amorphous SiO2 with 4.1 OH per nm², surface O atom (bonded to Si, and to Si of the adsorbate; 0.4 Å below the adsorbate-free surface's top heavy atom) beside the adsorbed product of the step O-SiH(NMe2)2* → O-SiH(NMeCH2)* + HNMe2 (earlier: SiH(NMe2)3 binds at O-H and loses NMe2 as HNMe2), coverage 0.69 per nm²; r2SCAN on r2SCAN+rVV10 geometries (remark: one small patch, and a learned potential made the glass; the surface is metastable, as it has a lower form; the product may have lower forms); O Bader charge (ground state) -1.63 e; O Bader charge (core-hole state, incl. hole charge) -0.91 e